{"formula": "Co₃NiSi₄", "sg": "R3", "case": "Al substituting for Si (next to 6 Co, 1 Ni and 6 Si), x_Al = 25%", "xc": "LDA", "remark": "doubtful: the average over energy may be far from the value at the Fermi level itself, and can even change the other way", "average DOS within approximately ±0.4 eV of the Fermi level [states/eV per atom]": 0.419}
{"formula": "ordered Zr₀.₅Ti₀.₅N", "sg": "R3̄m", "case": "O substituting for N (next to 3 Ti and 3 Zr), substitution level 1/16", "xc": "PBEsol+U", "average DOS within approximately ±0.4 eV of the Fermi level [states/eV per atom]": 0.377}
{"formula": "MoSiC₂", "sg": "P6₃mc", "case": "neutral Mo-site vacancy, 32-atom simulation cell", "xc": "r²SCAN", "average DOS within approximately ±0.4 eV of the Fermi level [states/eV per atom]": 0.379}
{"formula": "Pt₆ZnSn", "sg": "P4/mmm", "case": "Ga substituting for Zn, substitution level 1/4", "xc": "PBEsol", "average DOS within approximately ±0.4 eV of the Fermi level [states/eV per atom]": 0.618}
{"formula": "cubic Laves phase HfW₂", "case": "vanadium substituting for W, substitution level 1/16", "xc": "PBEsol", "average DOS within approximately ±0.4 eV of the Fermi level [states/eV per atom]": 0.497}
{"formula": "InSb3Te6", "sg": "Cm", "case": "neutral Sb vacancy (site 3 of 3), 30-atom cell", "xc": "PBE+D3", "remark": "doubtful", "average DOS within approximately ±0.4 eV of the Fermi level [states/eV per atom]": 0.441}
{"formula": "ReMoO6", "sg": "P4mm", "case": "neutral H interstitial, 32-atom cell", "xc": "PBE", "average DOS within approximately ±0.4 eV of the Fermi level [states/eV per atom]": 0.196}
{"formula": "V₂Si₃C₅", "sg": "P3m1", "case": "neutral C antisite on the Si site (site 3 of 3), 40-atom simulation cell", "xc": "optB86b-vdW", "average DOS within approximately ±0.4 eV of the Fermi level [states/eV per atom]": 0.403, "spin polarisation in the vicinity of the Fermi level [%]": 5.13, "maximum site-projected spin moment [Bohr magnetons]": 0.162}
{"formula": "ordered Ta₁.₅Nb₀.₅VAs₀.₅P₂.₅", "sg": "Cm", "xc": "PBEsol", "average DOS within approximately ±0.4 eV of the Fermi level [states/eV per atom]": 0.305, "mixing energy relative to Ta₃Nb₃AsP₅ and Ta₃V₃AsP₅ in the Cm structure [meV/atom]": 11.01}
{"formula": "ZrTiH2", "sg": "Pmmm", "case": "neutral C interstitial, 32-atom cell", "xc": "PBEsol", "average DOS within approximately ±0.4 eV of the Fermi level [states/eV per atom]": 0.526}
{"formula": "Hf₄C₃N", "sg": "P4/mmm", "case": "Cl substituting for N, (001)-oriented, in-plane biaxial strain of +1.6%, 1 of 4 sites doped", "xc": "PBEsol", "average DOS within approximately ±0.4 eV of the Fermi level [states/eV per atom]": 0.193}
{"formula": "Hf₃W₃C₅", "sg": "Cm", "xc": "PBEsol", "average DOS within approximately ±0.4 eV of the Fermi level [states/eV per atom]": 0.353}
{"formula": "TiSeTe", "sg": "P-6m2", "xc": "optB88-vdW", "average DOS within approximately ±0.4 eV of the Fermi level [states/eV per atom]": 0.662}
{"formula": "Mn₃Pd₃SiGe₂", "sg": "P6̄2m", "xc": "WC", "average DOS within approximately ±0.4 eV of the Fermi level [states/eV per atom]": 0.440, "spin polarisation in the vicinity of the Fermi level [%]": -55.96, "maximum site-projected spin moment [Bohr magnetons]": 3.236}
{"formula": "C15 LaPt₂", "xc": "PBE", "average DOS within approximately ±0.4 eV of the Fermi level [states/eV per atom]": 0.496}
{"formula": "Ru₅Pt", "sg": "P6̄m2", "case": "Ag substituting for Ru (site 3 of 3), (0001)-oriented, in-plane biaxial strain of +1.5%, 1 of 20 sites doped", "xc": "PBE", "average DOS within approximately ±0.4 eV of the Fermi level [states/eV per atom]": 1.090}
{"formula": "TaNb₂N₃", "sg": "P6̄m2", "xc": "PBEsol", "average DOS within approximately ±0.4 eV of the Fermi level [states/eV per atom]": 0.109}
{"formula": "NiSbSe₄", "sg": "P2/m", "case": "neutral Sb antisite on the Ni site, 24-atom simulation cell", "xc": "PBE", "average DOS within approximately ±0.4 eV of the Fermi level [states/eV per atom]": 0.487}
{"formula": "InBP₂", "sg": "P3m1", "case": "Si substituting for In, x_Si = 25%", "xc": "vdW-DF-cx", "remark": "doubtful", "average DOS within approximately ±0.4 eV of the Fermi level [states/eV per atom]": 0.208}
{"formula": "HgTl₂C₂", "sg": "P3̄m1", "xc": "WC", "average DOS within approximately ±0.4 eV of the Fermi level [states/eV per atom]": 0.519}
{"formula": "lautite (CuAsS)", "case": "neutral interstitial Ar atom, 24-atom simulation cell", "xc": "PBEsol", "average DOS within approximately ±0.4 eV of the Fermi level [states/eV per atom]": 0.172}
{"formula": "AgPb₄", "sg": "Ccce", "xc": "PBE", "average DOS within approximately ±0.4 eV of the Fermi level [states/eV per atom]": 0.476}
{"formula": "NbTiS₄", "sg": "P6̄m2", "xc": "LDA", "average DOS within approximately ±0.4 eV of the Fermi level [states/eV per atom]": 0.594}
{"formula": "TiSnS₄", "sg": "C2/m", "case": "Ga substituting for Ti, x_Ga = 16.7%", "xc": "LDA", "remark": "doubtful", "average DOS within approximately ±0.4 eV of the Fermi level [states/eV per atom]": 0.243}